Calculated properties

1. pristine Mo(110) against a methylated amorphous SiO2 model of SiOCH bearing 2.8 Si-CH3 and 1.4 OH groups per nm², initial uptake of MoCl5 after the inhibitor pyridine (100 Pa; a layer with a one-molecule gap in each cell wherever it stays), precursor at 10 Pa: transition-state theory on r2SCAN+rVV10 (no better than guessing on published processes) (remark: this method missed its lab check on sticking probabilities; first steps on ideal surfaces, not a film's selectivity; one patch of a glass that a learned potential made; the slab may have a lower form; this approach missed its lab check on selectivity; uptake on Mo(110) may be too high) lg of the substrate-to-substrate uptake rate ratio, Mo(110) divided by SiOCH, T = 250 °C 3.3, lg of the substrate-to-substrate uptake rate ratio, Mo(110) divided by SiOCH, T = 400 °C 3.7, lg of the substrate-to-substrate uptake rate ratio, Mo(110) divided by SiOCH, T = 550 °C 3.8